Calculated properties

formula  system  functional  remark  lower limit of log10 of the uptake rate on Mo(110) over that on chlorinated cristobalite (250 °C)  lower limit of log10 of the uptake rate on Mo(110) over that on chlorinated cristobalite (400 °C)  lower limit of log10 of the uptake rate on Mo(110) over that on chlorinated cristobalite (550 °C)  upper limit of log10 of the uptake rate on Mo(110) over that on chlorinated cristobalite (250 °C)  upper limit of log10 of the uptake rate on Mo(110) over that on chlorinated cristobalite (400 °C)  upper limit of log10 of the uptake rate on Mo(110) over that on chlorinated cristobalite (550 °C)
bare Mo(110) versus α-cristobalite SiO2(101) with 4.9 Cl per nm²  initial uptake of MoOCl4 with no inhibitor, precursor at 10 Pa  transition-state theory on optB88-vdW//r2SCAN+rVV10 (no better than guessing on published processes)  r2SCAN+rVV10 missed its lab check on sticking probabilities; first steps on ideal surfaces, not a film's selectivity; the limits are for a further step that takes 1 s or no time; this approach missed its lab check on selectivity; uptake on Mo(110) may be too high  13.6  11.7  10.5  15.0  15.5  15.8